Simulation summary

Formula & System & Method & Remark & Result \\
\hline
gas-phase reaction PtCl2 → PtCl + Cl & - & rev-vdW-DF2//PBE0-D3(BJ) & not checked against measurements; spin-orbit coupling is treated only roughly & reaction enthalpy at 298 K 370.1 kJ/mol \\
gas-phase abstraction reaction of ScCl$_{3}$ with SiH$_{3}$ to give ScCl$_{2}$ and SiH$_{3}$Cl & - & CCSD(T)//ωB97X-D3(BJ) & the same calculation in ωB97M-V missed its lab check on transition metals' reaction enthalpies & reaction enthalpy at 298 K 63.8 kJ/mol \\
the gas-phase reaction Ta(NEt2)5 + H2S → Ta(NEt2)4(SH) + HNEt2 & - & ωB97M(2)//PBE0-D3(BJ) & not checked against measurements & reaction enthalpy at 298 K -48.2 kJ/mol \\
protonolysis reaction WOCl$_{4}$(g) + CH$_{3}$OH(g) → WO(CH$_{3}$O)Cl$_{3}$(g) + HCl(g) & - & PW6B95-D3(BJ)//ωB97X-D3(BJ) & the same calculation in ωB97M-V missed its lab check on transition metals' reaction enthalpies & reaction enthalpy at 298 K -30.8 kJ/mol \\
the gas-phase reaction SiCl(CH3)3 + Si(OH)(OSiH3)3 → Si(CH3)3(OSi(OSiH3)3) + HCl & second reactant: a molecular model of a lone silanol; surface modeled: silica & r2SCAN-D4//ωB97X-D3(BJ) & not checked against measurements & reaction enthalpy at 298 K -19.0 kJ/mol \\
gas-phase reaction CH3CHCCCH2 → CH2CHCCCH2 + H & - & r2SCAN+rVV10//PBE0-D3(BJ) & - & reaction enthalpy at 298 K 307.0 kJ/mol \\
the gas-phase reaction SiH3(tBu) → SiH2 + isobutane & - & r2SCAN-D4//PBE0-D3(BJ) & - & reaction enthalpy at 298 K 233.5 kJ/mol \\
gas-phase oxidative addition of H$_{2}$ to [Rh(acac)(cod)] to give [RhH$_{2}$(acac)(cod)] & acac: acetylacetonate, cod: 1,5-cyclooctadiene & PW6B95-D3(BJ)//ωB97X-D3(BJ) & the same calculation in ωB97M-V missed its lab check on transition metals' reaction enthalpies; a species has a lower, rearranged form & reaction enthalpy at 298 K 65.5 kJ/mol \\
gas-phase reaction cyclo[C(CH2CH3)CH2CH2CH2CH2CH] → cyclo[C(CHCH2)CH2CH2CH2CH2CH] + H2 & - & r2SCAN+rVV10//PBE0-D3(BJ) & not checked against measurements & reaction enthalpy at 298 K 112.2 kJ/mol \\
gas-phase reaction NbCl5 + H2O → NbCl4(OH) + HCl & - & CCSD(T)//PBE0-D3(BJ) & not checked against measurements & reaction enthalpy at 298 K -2.0 kJ/mol \\
gas-phase reaction Si2Cl6 + H2O → Si(SiCl3)Cl2(OH) + HCl & - & r2SCAN-D4//PBE0-D3(BJ) & - & reaction enthalpy at 298 K -13.9 kJ/mol \\
gas-phase reaction Hf(OiPr)4 → Hf(OH)(OiPr)3 + propene & - & ωB97M(2)//PBE0-D3(BJ) & not checked against measurements & reaction enthalpy at 298 K 71.7 kJ/mol \\
gas-phase reaction cyclo[C(CH3)(SiH3)CHCHCHCH] → cyclo[CH(CH3)CHCHCHCH] + SiH2 & - & r2SCAN+rVV10//PBE0-D3(BJ) & not checked against measurements & reaction enthalpy at 298 K 265.7 kJ/mol \\
gas-phase reaction CH3CH(OH)CH2NCH2 → CH3C(CH2)OH + CH2NH & - & ωB97M(2)//PBE0-D3(BJ) & not checked against measurements & reaction enthalpy at 298 K 66.4 kJ/mol \\
gas-phase reaction Hf(nPr)Cl3 → HfHCl3 + propene & - & ωB97M(2)//PBE0-D3(BJ) & not checked against measurements & reaction enthalpy at 298 K 131.4 kJ/mol \\
vapor-phase conversion of Rh(CH₂CHCH₂)(CO)₂ and AlCl₃ into RhCl(CO)₂ and Al(CH₂CHCH₂)Cl₂ by exchange of ligands & - & ωB97M-V//ωB97X-D3(BJ) & not checked against measurements & reaction enthalpy at 298 K 163.1 kJ/mol; Gibbs energy of reaction at 100 °C and 1 bar 150.0 kJ/mol; Gibbs energy of reaction at 200 °C and 1 bar 146.6 kJ/mol; Gibbs energy of reaction at 300 °C and 1 bar 143.3 kJ/mol; Gibbs energy of reaction at 400 °C and 1 bar 139.9 kJ/mol \\
gas-phase reaction Al(CH3CH(CH3)O)(CH3)2 + SiF(OSiH3)3 → Al(CH3)2F + Si(OSiH3)3(OCH(CH3)2) & second reactant: a molecular model of a fluoride; surface modeled: silica & ωB97M-V//ωB97X-D3(BJ) & not checked against measurements; the pair has a much lower bound form, so the molecule may stay on the site instead & reaction enthalpy at 298 K -22.4 kJ/mol; Gibbs energy of reaction at 100 °C and 1 bar -19.0 kJ/mol; Gibbs energy of reaction at 200 °C and 1 bar -17.9 kJ/mol; Gibbs energy of reaction at 300 °C and 1 bar -16.8 kJ/mol; Gibbs energy of reaction at 400 °C and 1 bar -15.7 kJ/mol \\
gas-phase reaction HfCl3(NHtBu) → HfCl3(NH2) + Me2C=CH2 & - & ωB97M(2)//PBE0-D3(BJ) & not checked against measurements & reaction enthalpy at 298 K 82.1 kJ/mol \\
gas-phase reaction Al(CH3CH(CH3)O)I2 → AlI2 + CH3CH(CH3)O & - & optB88-vdW//PBE0-D3(BJ) & not checked against measurements & reaction enthalpy at 298 K 432.0 kJ/mol \\
the gas-phase reaction Ti(vinyl)4 → TiH(vinyl)3 + C2H2 & - & ωB97M(2)//PBE0-D3(BJ) & not checked against measurements & reaction enthalpy at 298 K 147.4 kJ/mol \\
homogeneous gas-phase protolytic reaction between RhCl₃ and N₂H₄ producing Rh(NH₂NH)Cl₂ and HCl & - & ωB97M-V//ωB97X-D3(BJ) & this method missed its lab check on transition metals' reaction enthalpies; a ground state's spin is unsure & reaction enthalpy at 298 K -101.3 kJ/mol; Gibbs energy of reaction at 100 °C and 1 bar -91.7 kJ/mol; Gibbs energy of reaction at 200 °C and 1 bar -89.6 kJ/mol; Gibbs energy of reaction at 300 °C and 1 bar -87.6 kJ/mol; Gibbs energy of reaction at 400 °C and 1 bar -85.8 kJ/mol \\
gas-phase reaction Rh(allyl)(CO)2 + NH3 → Rh(NH2)(CO)2 + propene & - & r2SCAN-D4//PBE0-D3(BJ) & not checked against measurements & reaction enthalpy at 298 K 104.1 kJ/mol \\
gas-phase reaction Te(iPr)2 + NH3 → Te(iPr)(NH2) + C3H8 & - & PBE0-D3(BJ) & not checked against measurements & reaction enthalpy at 298 K 22.6 kJ/mol; reaction entropy at 298 K and 1 bar 27 J/(mol K) \\
the gas-phase reaction Zr(N(CH3)2)3Cp → Zr(N(CH3)2)2(CH3N)Cp + CH3 & - & rev-vdW-DF2//PBE0-D3(BJ) & not checked against measurements & reaction enthalpy at 298 K 316.5 kJ/mol \\